Simulation summary

Within PBEsol, BCZr2 in Cmcm is found to have an enthalpy of formation of -0.9 eV per atom.

Ba5Bi4 in Cmce was studied in LAK (remark: doubtful: it includes the strain energy of another functional's geometry), where its enthalpy of formation equals -1.0 eV per atom.